Calculated properties

[LAK on r²SCAN geometries] amorphous Ga-Zn oxide (Ga:Zn = 5:1), O atom (bonded to 2 Ga and 1 Zn at 1.81 to 1.98 Å), defect-free, quenched sample 1 (remark: such values missed their lab check; a learned potential made the glass): quadrupole coupling C_Q of ¹⁷O = 4.30 MHz
[DFT-r2SCAN] InGaZnO4 (amorphous, low density, 5.53 g/cm³), O atom (bonded to 1 In, 1 Ga and 1 Zn; 3.69 Å from the defect) at interstitial H (charge -1; as a hydroxyl; nearest metals Ga at 2.4 Å, Zn at 2.5 Å, Ga at 2.7 Å, In at 2.9 Å and Zn at 3.0 Å) (remark: such values missed their lab check; a learned potential made the glass; metals trap two of the electrons, and in HSE06 such forms are almost never as stable as charge +1; includes a lasting rearrangement of the glass): quadrupole coupling C_Q of ¹⁷O = 4.88 MHz, field-gradient asymmetry η = 0.74
[DFT-r2SCAN] amorphous phase of In-Ga-Zn-O with 2:1:1 cation stoichiometry, O atom (bonded to 2 In and 1 Ga; 3.86 Å from the defect) at interstitial H (charge +1; as a hydroxyl; nearest metals Ga at 2.3 Å, Zn at 2.5 Å, In at 2.7 Å, Ga at 2.7 Å and Zn at 2.8 Å) (remark: such values missed their lab check; a learned potential made the glass): quadrupole coupling C_Q of ¹⁷O = 6.33 MHz, field-gradient asymmetry η = 0.48
[r²SCAN with semicore states] amorphous phase of In-Ga-Zn-O with 2:3:1 cation stoichiometry, O atom (bonded to 1 In, 1 Ga and 1 Zn at 1.82 to 2.13 Å), sample 1, generated by quenching, no defect introduced (remark: such values missed their lab check; a learned potential made the glass): quadrupole coupling C_Q of ¹⁷O = 4.84 MHz
[HSE06 on r²SCAN geometries] amorphous In-Ga-Zn oxide (In:Ga:Zn = 4:2:3), O atom (bonded to 1 In and 2 Ga at 1.96 to 2.22 Å), defect-free, quenched sample 1 (remark: such values missed their lab check; a learned potential made the glass; the sign means little, as η is near 1): quadrupole coupling C_Q of ¹⁷O = 3.59 MHz
[DFT-r2SCAN] amorphous In-Ga-Zn oxide (In:Ga:Zn = 3:2:1), O atom (bonded to 2 In and 1 Zn; 3.25 Å from the defect) at an O vacancy (charge 0; the missing O was bonded to 2 In and 2 Ga; nearest metals In at 2.1 Å, In at 2.1 Å, Ga at 2.1 Å, Ga at 2.4 Å and In at 3.5 Å) (remark: such values missed their lab check; a learned potential made the glass): quadrupole coupling C_Q of ¹⁷O = 4.16 MHz, field-gradient asymmetry η = 0.40
[LAK on r²SCAN geometries] amorphous In-Zn-O with In:Zn = 1:3, O atom (bonded to 1 In and 2 Zn; 3.86 Å from the defect) at interstitial H (charge -1; as a hydroxyl; nearest metals Zn at 2.2 Å, Zn at 2.4 Å, Zn at 2.4 Å, In at 2.6 Å and Zn at 2.7 Å) (remark: such values missed their lab check; a learned potential made the glass; it may ionize in a larger cell; metals trap two of the electrons, and in HSE06 such forms are almost never as stable as charge +1; includes a lasting rearrangement of the glass): quadrupole coupling C_Q of ¹⁷O = 2.65 MHz
[HSE06 on r²SCAN geometries] amorphous In-Ga-O with In:Ga = 1:5, O atom (bonded to 3 Ga; 3.87 Å from the defect) at an O vacancy (charge +2; the missing O was bonded to 3 Ga; nearest metals Ga at 2.1 Å, Ga at 2.6 Å, Ga at 2.7 Å, Ga at 3.1 Å and Ga at 3.4 Å) (remark: such values missed their lab check; a learned potential made the glass; includes a lasting rearrangement of the glass): quadrupole coupling C_Q of ¹⁷O = 4.99 MHz
[HSE06 on r²SCAN geometries] amorphous Ga-Zn-O with Ga:Zn = 1:2, O atom (bonded to 1 Ga and 3 Zn at 1.86 to 2.10 Å), sample 1, generated by quenching, no defect introduced (remark: such values missed their lab check; a learned potential made the glass): quadrupole coupling C_Q of ¹⁷O = -1.79 MHz
[DFT-r2SCAN] amorphous In-Zn-O with In:Zn = 1:2, O atom (bonded to 1 In and 3 Zn; 3.22 Å from the defect) at an O vacancy holding one H (charge +1; as H on metal; the missing O was bonded to 1 In and 2 Zn; nearest metals Zn at 1.9 Å, In at 2.0 Å, Zn at 2.0 Å, In at 3.2 Å and Zn at 3.3 Å) (remark: such values missed their lab check; a learned potential made the glass): quadrupole coupling C_Q of ¹⁷O = -1.89 MHz, field-gradient asymmetry η = 0.25
[DFT-r2SCAN] amorphous In-Ga-Zn oxide (In:Ga:Zn = 1:3:2), O atom (bonded to 2 Ga and 2 Zn; 2.86 Å from the defect) at an O vacancy (charge 0; the missing O was bonded to 3 Ga; nearest metals Ga at 1.4 Å, Ga at 1.6 Å, Ga at 3.3 Å, Zn at 3.3 Å and Zn at 3.3 Å) (remark: such values missed their lab check; a learned potential made the glass): quadrupole coupling C_Q of ¹⁷O = 2.98 MHz, field-gradient asymmetry η = 0.55
[DFT-r2SCAN] a-Ga2O3, O atom (bonded to 3 Ga; 2.28 Å from the defect) at interstitial H (charge -1; as H on metal; nearest metals Ga at 1.6 Å, Ga at 2.4 Å, Ga at 2.6 Å, Ga at 2.9 Å and Ga at 2.9 Å) (remark: such values missed their lab check; a learned potential made the glass; the structure isn't a minimum in HSE06; usually not the lowest form at this charge): quadrupole coupling C_Q of ¹⁷O = 5.57 MHz, field-gradient asymmetry η = 0.55
[HSE06 on r²SCAN geometries] amorphous In-Ga oxide (In:Ga = 1:1), O atom (bonded to 3 In and 1 Ga at 2.12 to 2.27 Å), defect-free, quenched sample 2 (remark: such values missed their lab check; a learned potential made the glass): quadrupole coupling C_Q of ¹⁷O = -2.61 MHz
[LAK on r²SCAN geometries] amorphous In-Zn-O with In:Zn = 1:1, O atom (bonded to 1 In and 3 Zn; 2.56 Å from the defect) at interstitial H (charge +1; as a hydroxyl; nearest metals Zn at 2.4 Å, In at 2.5 Å, Zn at 2.6 Å, In at 2.7 Å and Zn at 2.7 Å) (remark: such values missed their lab check; a learned potential made the glass; includes a lasting rearrangement of the glass): quadrupole coupling C_Q of ¹⁷O = -2.54 MHz
[LAK on r²SCAN geometries] amorphous phase of In-Ga-Zn-O with 1:2:1 cation stoichiometry, O atom (bonded to 1 In, 1 Ga and 1 Zn; to 2 In, 1 Ga and 1 Zn without the defect; 3.75 Å from the defect) at an O vacancy (charge 0; the missing O was bonded to 1 In and 2 Ga; nearest metals In at 1.6 Å, Ga at 1.7 Å, Ga at 2.9 Å, In at 3.1 Å and Zn at 3.4 Å) (remark: such values missed their lab check; a learned potential made the glass; includes a lasting rearrangement of the glass; the sign means little, as η is near 1): quadrupole coupling C_Q of ¹⁷O = 2.39 MHz
[LAK on r²SCAN geometries] amorphous phase of In-Ga-Zn-O with 3:1:2 cation stoichiometry, O atom (bonded to 4 In; 2.89 Å from the defect) at an O vacancy holding two H (charge +2; as one H on metal and a hydroxyl; the missing O was bonded to 2 In, 1 Ga and 1 Zn; nearest metals In at 2.0 Å, In at 2.2 Å, Ga at 2.2 Å, Zn at 2.9 Å and Ga at 3.4 Å) (remark: such values missed their lab check; a learned potential made the glass): quadrupole coupling C_Q of ¹⁷O = 1.77 MHz
[DFT-r2SCAN] amorphous phase of In-Ga-Zn-O with 4:1:1 cation stoichiometry, O atom (bonded to 3 In; 3.09 Å from the defect) at interstitial H (charge -1; as a hydroxyl; nearest metals Ga at 2.5 Å, Zn at 2.7 Å, In at 2.7 Å, Zn at 3.1 Å and In at 3.2 Å) (remark: such values missed their lab check; a learned potential made the glass; it may ionize in a larger cell; metals trap two of the electrons, and in HSE06 such forms are almost never as stable as charge +1): quadrupole coupling C_Q of ¹⁷O = 5.72 MHz, field-gradient asymmetry η = 0.24
[LAK on r²SCAN geometries] amorphous In-Ga-O with In:Ga = 1:2, O atom (bonded to 2 In and 1 Ga; 3.67 Å from the defect) at interstitial H (charge -1; as a hydroxyl; nearest metals Ga at 2.5 Å, In at 2.6 Å, Ga at 2.6 Å, In at 2.8 Å and Ga at 2.9 Å) (remark: such values missed their lab check; a learned potential made the glass; metals trap two of the electrons, and in HSE06 such forms are almost never as stable as charge +1; includes a lasting rearrangement of the glass): quadrupole coupling C_Q of ¹⁷O = 4.39 MHz
[DFT-r2SCAN] amorphous phase of In-Ga-Zn-O with 10:1:1 cation stoichiometry, O atom (bonded to 2 In and 1 Ga; 1.75 Å from the defect) at interstitial H (charge +1; as a hydroxyl; nearest metals Ga at 2.4 Å, In at 2.6 Å, In at 2.9 Å, In at 3.1 Å and In at 3.3 Å) (remark: such values missed their lab check; a learned potential made the glass; includes a lasting rearrangement of the glass; the sign means little, as η is near 1): quadrupole coupling C_Q of ¹⁷O = -3.06 MHz, field-gradient asymmetry η = 0.92
[LAK on r²SCAN geometries] amorphous In-Zn oxide (In:Zn = 1:5), O atom (bonded to 2 In and 2 Zn; 3.10 Å from the defect) at an O vacancy (charge +2; the missing O was bonded to 3 In; nearest metals In at 2.1 Å, In at 2.3 Å, In at 2.9 Å, Zn at 2.9 Å and Zn at 3.1 Å) (remark: such values missed their lab check; a learned potential made the glass; includes a lasting rearrangement of the glass): quadrupole coupling C_Q of ¹⁷O = -1.80 MHz
[HSE06 on r²SCAN geometries] amorphous In-Ga oxide (In:Ga = 3:1), O atom (bonded to 3 In and 1 Ga; 2.60 Å from the defect) at an O vacancy holding two H (charge +2; as one H on metal and a hydroxyl; the missing O was bonded to 3 In; nearest metals In at 1.8 Å, In at 2.2 Å, In at 2.3 Å, In at 3.7 Å and In at 3.7 Å) (remark: such values missed their lab check; a learned potential made the glass): quadrupole coupling C_Q of ¹⁷O = -1.67 MHz
[DFT-r2SCAN] a-In2O3, O atom (bonded to 3 In; to 4 In without the defect; 3.60 Å from the defect) at interstitial H (charge -1; as H on metal; nearest metals In at 1.8 Å, In at 2.2 Å, In at 2.8 Å, In at 3.4 Å and In at 3.5 Å) (remark: such values missed their lab check; a learned potential made the glass; usually not the lowest form at this charge; the sign means little, as η is near 1): quadrupole coupling C_Q of ¹⁷O = 3.58 MHz, field-gradient asymmetry η = 0.93
[LAK on r²SCAN geometries] amorphous phase of In-Ga-Zn-O with 2:1:3 cation stoichiometry, O atom (bonded to 1 In and 3 Zn; 3.94 Å from the defect) at interstitial H (charge -1; as a hydroxyl; nearest metals Zn at 2.3 Å, Zn at 2.4 Å, Zn at 2.5 Å, In at 2.5 Å and Zn at 2.7 Å) (remark: such values missed their lab check; a learned potential made the glass; it may ionize in a larger cell; metals trap two of the electrons, and in HSE06 such forms are almost never as stable as charge +1; includes a lasting rearrangement of the glass): quadrupole coupling C_Q of ¹⁷O = 2.43 MHz
[LAK on r²SCAN geometries] amorphous In-Ga-Zn oxide (In:Ga:Zn = 3:1:1), O atom (bonded to 2 In, 1 Ga and 1 Zn; 3.96 Å from the defect) at an O vacancy (charge +2; the missing O was bonded to 1 In and 2 Ga; nearest metals Ga at 2.0 Å, In at 2.1 Å, Ga at 2.3 Å, Zn at 2.7 Å and In at 3.4 Å) (remark: such values missed their lab check; a learned potential made the glass): quadrupole coupling C_Q of ¹⁷O = -2.34 MHz
[LAK on r²SCAN geometries] amorphous phase of In-Ga-Zn-O with 1:1:2 cation stoichiometry, O atom (bonded to 1 In, 1 Ga and 2 Zn; 3.03 Å from the defect) at an O vacancy holding two H (charge 0; as two H on metals; the missing O was bonded to 2 In and 2 Zn; nearest metals Zn at 2.1 Å, Zn at 2.2 Å, In at 2.2 Å, In at 2.5 Å and Zn at 3.5 Å) (remark: such values missed their lab check; a learned potential made the glass): quadrupole coupling C_Q of ¹⁷O = 3.62 MHz
[DFT-r2SCAN] amorphous Ga-Zn-O with Ga:Zn = 1:1, O atom (bonded to 2 Ga and 1 Zn; 3.11 Å from the defect) at interstitial H (charge -1; as H on metal; nearest metals Ga at 1.6 Å, Zn at 2.4 Å, Ga at 3.0 Å, Ga at 3.2 Å and Zn at 3.3 Å) (remark: such values missed their lab check; a learned potential made the glass; usually not the lowest form at this charge): quadrupole coupling C_Q of ¹⁷O = 5.68 MHz, field-gradient asymmetry η = 0.45
[DFT-r2SCAN] amorphous phase of In-Ga-Zn-O with 5:1:6 cation stoichiometry, O atom (bonded to 3 In and 2 Zn; to 3 In and 1 Zn without the defect; 2.42 Å from the defect) at an O vacancy holding one H (charge +1; as H on metal; the missing O was bonded to 2 In and 2 Zn; nearest metals Zn at 2.0 Å, In at 2.3 Å, Zn at 2.4 Å, In at 2.5 Å and Zn at 2.9 Å) (remark: such values missed their lab check; a learned potential made the glass): quadrupole coupling C_Q of ¹⁷O = 1.87 MHz, field-gradient asymmetry η = 0.38
[DFT-r2SCAN] amorphous phase of In-Ga-Zn-O with 2:1:2 cation stoichiometry, O atom (bonded to 1 In, 1 Ga and 2 Zn; 2.77 Å from the defect) at an O vacancy holding one H (charge +1; as H on metal; the missing O was bonded to 1 In, 1 Ga and 1 Zn; nearest metals Ga at 1.6 Å, Zn at 2.0 Å, In at 2.4 Å, Zn at 3.5 Å and Zn at 3.7 Å) (remark: such values missed their lab check; a learned potential made the glass): quadrupole coupling C_Q of ¹⁷O = 1.88 MHz, field-gradient asymmetry η = 0.60
[LAK on r²SCAN geometries] amorphous phase of In-Ga-Zn-O with 1:1:4 cation stoichiometry, O atom (bonded to 1 In and 3 Zn; 3.45 Å from the defect) at interstitial H (charge -1; as a hydroxyl; nearest metals Zn at 2.5 Å, Zn at 2.5 Å, Zn at 2.5 Å, Zn at 2.6 Å and Zn at 3.1 Å) (remark: such values missed their lab check; a learned potential made the glass; metals trap two of the electrons, and in HSE06 such forms are almost never as stable as charge +1): quadrupole coupling C_Q of ¹⁷O = 2.45 MHz